HSE06 hybrid DFT gives a Si vacancy near the interface of SiO2 on the polar faces of 4H-SiC (model 3) (site bonded to 3 C + 1 O, 0.6 Å into 4H-SiC from interface 1 on its Si face (0001) against SiO2) (remark: one site in one model; includes a wider rearrangement of the stack; this method missed its lab check) an effective correlation energy U (charge -2) of 0.86 eV and an effective correlation energy U (charge -3) of 0.63 eV. TASK gives a missing Si atom close to the SiO2/Si(111) heterointerface (site with 4 bonded Si neighbours, 1.5 Å into Si from interface 2) (remark: one site in one model; the defect moves or rebonds away from this site; includes a wider rearrangement of the stack; the same calculation in HSE06 missed its lab check) an effective correlation energy U (charge +1) of -0.03 eV.